polar orthorhombic (Pca21) HfO2 with In on 3.12% of the cation sites and Ta on 3.12% of the cation sites, stress-free, one quasi-random Hf30InTaO64 cell, lowest unconstrained path found for polarization reversal in 32 formula units; r2SCAN (remark: not checked against measurements); polarization reversal barrier: 63.5 meV per formula unit
vacancy-compensated Mg-doped Pca2₁ Hf<sub>0.5</sub>Zr<sub>0.5</sub>O<sub>2</sub>, Mg on 3.12% of cation sites and vacancies on 1.56% of O sites, mechanically free, single SQS configuration Zr<sub>16</sub>Hf<sub>15</sub>MgO<sub>63</sub>, uniform polarization flip, spacer layers turn polar and polar layers turn into spacers; PBEsol (remark: not checked against measurements; another path to the same state is lower); polarization reversal barrier: 101.8 meV per formula unit
wurtzite Al0.75Sc0.25N with Ca on 4.17% of the cation sites and Zr on 4.17% of the cation sites, stress-free, one quasi-random Al32Sc12Zr2Ca2N48 cell, lowest unconstrained path found for polarization reversal in 48 formula units; LDA (remark: not checked against measurements); polarization reversal barrier: 57.4 meV per formula unit
vacancy-compensated Mg-doped Pca2₁ HfO<sub>2</sub>, Mg on 3.12% of cation sites and vacancies on 1.56% of O sites, (001) film with ε<sub>xx</sub> = ε<sub>yy</sub> = +1% in the film plane, one Hf<sub>31</sub>MgO<sub>63</sub> SQS supercell, homogeneous reversal via space group Pbcm, O atoms traversing the cation planes; r2SCAN (remark: not checked against measurements); polarization reversal barrier: 177.2 meV per formula unit; energy of the switched state relative to the initial state, with the dopant sites unchanged: 0.0 meV per formula unit; P<sub>s</sub> = ΔP/2 along the c axis: 69.4 μC/cm2
polar Pca2₁ phase of HfO<sub>2</sub> with 6.25 cat.% In and 6.25 cat.% Nb, zero external stress, single Hf<sub>28</sub>In<sub>2</sub>Nb<sub>2</sub>O<sub>64</sub> SQS cell, lowest-lying free (unconstrained) switching path found, 32-f.u. cell; PBEsol (remark: not checked against measurements); polarization reversal barrier: 50.0 meV per formula unit
vacancy-compensated Gd-doped Pca2₁ Hf<sub>0.5</sub>Zr<sub>0.5</sub>O<sub>2</sub>, Gd on 6.25% of cation sites and vacancies on 1.56% of O sites, biaxially strained (-2%) (111) film, single Hf<sub>15</sub>Zr<sub>15</sub>Gd<sub>2</sub>O<sub>63</sub> SQS, coherent polarization reversal through the tetragonal structure; PBEsol (remark: not checked against measurements); polarization reversal barrier: 44.5 meV per formula unit; energy of the switched state relative to the initial state, with the dopant sites unchanged: 24.6 meV per formula unit; P<sub>s</sub> = ΔP/2 along the c axis: 51.9 μC/cm2
wurtzite GaN with Lu on 16.7% of the cation sites, (0001) film at +3% biaxial strain, one quasi-random Ga40Lu8N48 cell, lowest unconstrained path found for polarization reversal in 48 formula units; HSE06 on r2SCAN+rVV10 geometries (remark: not checked against measurements); polarization reversal barrier: 76.0 meV per formula unit
HfO<sub>2</sub>:(Gd,F) in the polar Pca2₁ phase, 3.12% cation-site Gd and 1.56% anion-site F, mechanically free, single SQS configuration Hf<sub>31</sub>GdO<sub>63</sub>F, uniform polarization flip, spacer layers turn polar and polar layers turn into spacers; PBEsol (remark: not checked against measurements; another path to the same state is lower); polarization reversal barrier: 92.1 meV per formula unit